DFT results

crystal  symmetry  case  theory  remark  result
BaLa2Sc2O7  P42/mnm  Y on Ba's site, in the growth that favours it most  r2SCAN with HSE06 band edges  further charges may be stable  formation energy at the VBM for charge state +1 -2.49 eV
Lu₃Ir  Pnma  193Ir Mössbauer spectroscopy  DFT (r2SCAN)  -  quadrupolar splitting for Ir 2.78 mm/s; principal EFG component Vzz at the Ir site 17.3 ×10²¹ V/m²; iridium electric field gradient (EFG) asymmetry parameter 0.50
amorphous In₀.₇Sc₀.₃O₁.₂₉N₀.₁₄ in contact with Si  -  -  DFT (r2SCAN)  a learned potential made the glass; this method failed its lab check  electronic dielectric constant of the gate insulator 4.558
RbTcO₃  P-1  -  r2SCAN shifted to the HSE06 gap  -  Abbe coefficient 4.5
film of tetragonal CdSiAs₂ (101) on tetragonal AgGaS₂ (101)  -  -  r2SCAN+rVV10  this method missed its lab check  valence band discontinuity ΔEv (positive if higher in CdSiAs₂) 0.13 eV; conduction band discontinuity ΔEc (positive if higher in CdSiAs₂) -0.34 eV
Ba₃Rh₇Zn₂  R-3m  -  DFT (r2SCAN)  -  E_hull 23 meV per atom
Cd₄TeSe₃  R3m  -  r2SCAN+rVV10 and r2SCAN  -  polaron-renormalised hole mass 0.97 mₑ
BaMg₂IrIn  P4/mmm  -  DFT (r2SCAN)  -  principal EFG component Vzz at the Ir site -7.29 ×10²¹ V/m²; iridium electric field gradient (EFG) asymmetry parameter 0.00; size of the Ir NMR quadrupolar coupling CQ 144 MHz; highest nuclear quadrupole resonance frequency of iridium 71.9 MHz
Cu₃GeO₂(PO₄)₂  P2₁/m  at 600 K  DFT (r2SCAN)  -  median τph (heat carriers) 2.4 ps
P21/m NbSe3(001) on Pnna GeAsSe(001)  -  -  r2SCAN+rVV10 with HSE06 band edges  this method failed a lab check: a barrier's change between two metals on one substrate  Schottky barrier to the conduction band 1.41 eV; Schottky barrier to the valence band 0.80 eV
TiCoCu  Cmcm  -  r2SCAN + SOC  -  MCA constant 0.017 MJ/m³; magnetocrystalline anisotropy energy 0.0040 meV per magnetic atom
In₂AsP  P-4m2  As self-interstitial  hybrid DFT (HSE06)  -  E(+1/0) - E_VBM 0.81 eV; E_CBM - E(+1/0) 0.07 eV